{"compound": "Sn at the Cu(111)/3C-SiC(111) coincidence interface with Si-terminated SiC", "system": "one solute atom per 0.72 nm², matched at 13:9 surface cells, rotated by 13.9°, SiC strained by -1.4% and -1.4%", "method": "DFT-r2SCAN", "remark": "this method missed its lab check; an idealized interface, with no sites tried inside the SiC; the conductor would break within itself first", "solute-induced change in the work of separation per solute atom in the Rice-Wang model, solute on the Cu side after fracture (negative = embrittling) [eV]": -1.21, "Δ(2γ_int), solute on the Cu fracture surface [J m⁻²]": -0.27}
{"compound": "interstitial O at the coincidence interface of Si-terminated CoSi2(111) with β-Si3N4(0001)", "system": "one solute atom per 0.49 nm², matched at 4:1 surface cells, rotated by 0°, Si3N4 strained by -1.2% and -1.2%", "method": "DFT-PBEsol", "remark": "the same calculation in r2SCAN missed its lab check; an idealized interface, with no sites tried inside the Si3N4; the fracture surfaces are metastable; includes a transfer of charge that parted faces wouldn't have", "effect of solute on work of separation, per solute atom, Rice-Wang (positive = cohesion-enhancing, negative = embrittling), Si3N4-side fracture surface carrying the solute [eV]": 1.99}
{"compound": "Σ3 (111)[1-10] symmetric tilt CSL boundary in CsCl-type NiAl with Al substituted by Si", "system": "one solute atom per 0.57 nm²", "method": "DFT-PBEsol", "remark": "not checked against measurements", "Rice-Wang embrittlement energy per solute atom, signed negative for embrittlers and positive for cohesion enhancers, solute at its lowest-energy site on either fracture surface [eV]": -0.53}
{"compound": "Zn solute at a Σ17 [001](410) symmetric tilt GB in fcc Cu", "system": "one solute atom per 0.79 nm²", "method": "DFT-PBEsol", "remark": "only its sign in r2SCAN was checked against measurements", "Rice-Wang embrittlement energy per solute atom, signed negative for embrittlers and positive for cohesion enhancers, solute at its lowest-energy site on either fracture surface [eV]": -0.15}
{"compound": "(011) twin boundary in MnP-type NiSi with interstitial B", "system": "one solute atom per 0.66 nm²", "method": "RPBE", "remark": "not checked against measurements", "Rice-Wang embrittlement energy per solute atom, signed negative for embrittlers and positive for cohesion enhancers, solute at its lowest-energy site on either fracture surface [eV]": -0.77}
{"compound": "CoSi2(111)/3C-SiC(111) coincidence interface (Si/Si termination) containing interstitial O", "system": "one solute atom per 1.10 nm², matched at 9:13 surface cells, rotated by 13.9°, SiC strained by 1.5% and 1.5%", "method": "RPBE", "remark": "the same calculation in r2SCAN missed its lab check; an idealized interface, with no sites tried inside the SiC; includes a transfer of charge that parted faces wouldn't have", "effect of solute on work of separation, per solute atom, Rice-Wang (positive = cohesion-enhancing, negative = embrittling), SiC-side fracture surface carrying the solute [eV]": -1.21}
{"compound": "Ta at the Σ5 (310)[001] symmetric tilt grain boundary in bcc Mo", "system": "one solute atom per 0.78 nm²", "method": "RPBE", "remark": "only its sign in r2SCAN was checked against measurements", "Rice-Wang embrittlement energy per solute atom, signed negative for embrittlers and positive for cohesion enhancers, solute not redistributed after cleavage [eV]": 0.13}
{"compound": "O at the coincidence interface of W(001) with TiN(001)", "system": "one solute atom per 0.80 nm², matched at 8:9 surface cells, rotated by 45°, TiN strained by -0.2% and -0.2%", "method": "RPBE", "remark": "the same calculation in r2SCAN missed its lab check; an idealized interface, with no sites tried inside the TiN", "solute-induced change in the work of separation per solute atom in the Rice-Wang model, solute on the W side after fracture (negative = embrittling) [eV]": -1.68}
{"compound": "P_W substitutional defect at the (112) symmetric [1-10]-tilt grain boundary in C11b WSi2", "system": "one solute atom per 0.82 nm²", "method": "RPBE", "remark": "not checked against measurements", "Rice-Wang embrittlement energy per solute atom, signed negative for embrittlers and positive for cohesion enhancers, solute at its lowest-energy site on either fracture surface [eV]": -1.92}
{"compound": "Zn_Al substitutional defect at the (101) symmetric [010]-tilt grain boundary in θ-CuAl2", "system": "one solute atom per 0.92 nm²", "method": "RPBE", "remark": "not checked against measurements; a lower structure of the clean boundary exists", "Rice-Wang embrittlement energy per solute atom, signed negative for embrittlers and positive for cohesion enhancers, solute at its lowest-energy site on either fracture surface [eV]": -0.07}
{"compound": "Ag on the Co site at the Σ11 (113)[1-10] symmetric tilt grain boundary in fluorite CoSi2", "system": "one solute atom per 0.94 nm²", "method": "RPBE", "remark": "not checked against measurements; the fracture surfaces are metastable", "Rice-Wang embrittlement energy per solute atom, signed negative for embrittlers and positive for cohesion enhancers, solute at its lowest-energy site on either fracture surface [eV]": -1.61}
{"compound": "Cl solute at the (10-11)[1-210] symmetrical tilt grain boundary in hcp Ru", "system": "one solute atom per 0.66 nm²", "method": "DFT-PBEsol", "remark": "only its sign in r2SCAN was checked against measurements", "Rice-Wang embrittlement energy per solute atom, signed negative for embrittlers and positive for cohesion enhancers, solute not redistributed after cleavage [eV]": -4.31}
{"compound": "N at the coincidence interface of Ru(0001) with N-terminated wurtzite AlN(000-1)", "system": "one solute atom per 0.76 nm², matched at 4:3 surface cells, rotated by 30°, AlN strained by 0.5% and 0.5%", "method": "DFT-PBEsol", "remark": "the same calculation in r2SCAN missed its lab check; an idealized interface, with no sites tried inside the AlN; includes a transfer of charge that parted faces wouldn't have", "effect of solute on work of separation, per solute atom, Rice-Wang (positive = cohesion-enhancing, negative = embrittling), AlN-side fracture surface carrying the solute [eV]": -1.95}
{"compound": "interstitial B at the Si-terminated CoSi2(111) ∥ N-terminated WC-prototype TaN(0001) coincidence interface", "system": "one solute atom per 0.86 nm², matched at 7:12 surface cells, rotated by 10.9°, TaN strained by -2.2% and -2.2%", "method": "RPBE", "remark": "the same calculation in r2SCAN missed its lab check; an idealized interface, with no sites tried inside the TaN; a lower structure may exist; the clean interface may be only metastable; the conductor would break within itself first; the fracture surfaces are metastable", "effect of solute on work of separation, per solute atom, Rice-Wang (positive = cohesion-enhancing, negative = embrittling), TaN-side fracture surface carrying the solute [eV]": -0.98}
{"compound": "Sn at the Σ5 symmetric tilt grain boundary on the (310) plane with [001] tilt axis in fcc Rh", "system": "one solute atom per 0.91 nm²", "method": "DFT-r2SCAN", "remark": "only its sign was checked against measurements", "Rice-Wang embrittlement energy per solute atom, signed negative for embrittlers and positive for cohesion enhancers, solute not redistributed after cleavage [eV]": -0.88, "solute-induced change in work of separation, without solute migration to a more stable surface site [J m⁻²]": -0.15}
{"compound": "Co at the coincidence interface of Rh(111) with Ta-terminated WC-type TaN(0001)", "system": "one solute atom per 1.00 nm², matched at 16:13 surface cells, rotated by 13.9°, TaN strained by 1.5% and 1.5%", "method": "RPBE", "remark": "the same calculation in r2SCAN missed its lab check; an idealized interface, with no sites tried inside the TaN; the conductor would break within itself first", "effect of solute on work of separation, per solute atom, Rice-Wang (positive = cohesion-enhancing, negative = embrittling), TaN-side fracture surface carrying the solute [eV]": -0.29}
{"compound": "substitutional Cl on Ti sites at the (131) twin boundary of C54-TiSi2", "system": "one solute atom per 0.73 nm², with a the shortest axis and c the longest", "method": "DFT-PBEsol", "remark": "not checked against measurements; a lower, rearranged form isn't counted", "Rice-Wang embrittlement energy per solute atom, signed negative for embrittlers and positive for cohesion enhancers, solute not redistributed after cleavage [eV]": -3.74}
{"compound": "interstitial O at the coincidence interface of IrAl(110) with Ta-terminated WC-type TaN(0001)", "system": "one solute atom per 1.14 nm², matched at 9:16 surface cells, rotated by 5.9°, TaN strained by -0.4% and -4.2%", "method": "RPBE", "remark": "the same calculation in r2SCAN missed its lab check; an idealized interface, with no sites tried inside the TaN; the conductor would break within itself first", "effect of solute on work of separation, per solute atom, Rice-Wang (positive = cohesion-enhancing, negative = embrittling), IrAl-side fracture surface carrying the solute [eV]": -0.41}
{"compound": "interstitial O at the coincidence interface of B20 CoSi(001) with two sheets of graphene", "system": "one solute atom per 0.77 nm², matched at 4:15 surface cells, rotated by 15°, graphene strained by 0.8% and -3%", "method": "RPBE+D4", "remark": "the same calculation in r2SCAN missed its lab check; an idealized interface, with no sites tried inside the graphene; the interface was relaxed in a higher electronic state; the host has moments that may be an artifact", "change in work of separation per solute atom (Rice-Wang model, solute left on the graphene surface, negative for embrittlement) [eV]": 3.57}
{"compound": "Ti substituting for Ir at the Σ5 (310)[001] symmetric tilt grain boundary in IrAl with the CsCl structure", "system": "one solute atom per 0.85 nm²", "method": "DFT-r2SCAN", "remark": "not checked against measurements", "Rice-Wang embrittlement energy per solute atom, signed negative for embrittlers and positive for cohesion enhancers, solute at its lowest-energy site on either fracture surface [eV]": -0.73, "change in work of separation per unit area (solute at its most stable site on either fracture surface) [J m⁻²]": -0.14, "surface binding energy of the solute with respect to a substitutional site in bulk IrAl, most stable site on either fracture surface, negative for binding [eV]": -2.06}
{"compound": "S substituting for Si at the coincidence interface of tetragonal MoSi2(110) with N-terminated wurtzite AlN(000-1)", "system": "one solute atom per 0.71 nm², matched at 4:9 surface cells, rotated by 0.1°, AlN strained by -2.8% and -3.1%", "method": "DFT-PBEsol", "remark": "the same calculation in r2SCAN missed its lab check; an idealized interface, with no sites tried inside the AlN; the conductor would break within itself first; the fracture surfaces are metastable", "effect of solute on work of separation, per solute atom, Rice-Wang (positive = cohesion-enhancing, negative = embrittling), MoSi2-side fracture surface carrying the solute [eV]": -2.02}
{"compound": "Ru at the coincidence interface of Mo(001) with TiN(001)", "system": "one solute atom per 0.79 nm², matched at 8:9 surface cells, rotated by 45°, TiN strained by -0.7% and -0.7%", "method": "DFT-r2SCAN", "remark": "this method missed its lab check; an idealized interface, with no sites tried inside the TiN", "solute-induced change in the work of separation per solute atom in the Rice-Wang model, solute on the Mo side after fracture (negative = embrittling) [eV]": 0.99, "Δ(2γ_int), solute on the Mo fracture surface [J m⁻²]": 0.20}
{"compound": "S substituting for Si at the Σ5 (210)[001] symmetric tilt grain boundary in fluorite NiSi2", "system": "one solute atom per 1.30 nm²", "method": "DFT-r2SCAN", "remark": "not checked against measurements; the cut leaves faces that lie above the crystal's plain ones", "Rice-Wang embrittlement energy per solute atom, signed negative for embrittlers and positive for cohesion enhancers, solute not redistributed after cleavage [eV]": -1.06, "solute-induced change in work of separation, without solute migration to a more stable surface site [J m⁻²]": -0.13, "energy to transfer the solute from a substitutional site in bulk NiSi2 to the free-surface site where cleavage leaves it [eV]": -2.17}
{"compound": "interstitial F at the coincidence interface of Pnma NiSi(010) with two sheets of graphene", "system": "one solute atom per 1.13 nm², matched at 4:21 surface cells, rotated by 12.6°, graphene strained by 2.4% and 1%", "method": "r²SCAN+rVV10", "remark": "the same calculation in r2SCAN missed its lab check; an idealized interface, with no sites tried inside the graphene", "effect of solute on work of separation, per solute atom, Rice-Wang (positive = cohesion-enhancing, negative = embrittling), NiSi-side fracture surface carrying the solute [eV]": -0.26, "solute effect on work of separation, ΔW_sep per unit area, solute on the NiSi cleavage surface [J m⁻²]": -0.04}